Computed values

Calculations on MnV11N6H2 in Cm (double counting: following, bands: r2scan, kelvin: 600) with r2SCAN+DMFT at 600 K, paramagnetic yield a long-time local moment from DMFT of 1.39 Bohr magnetons.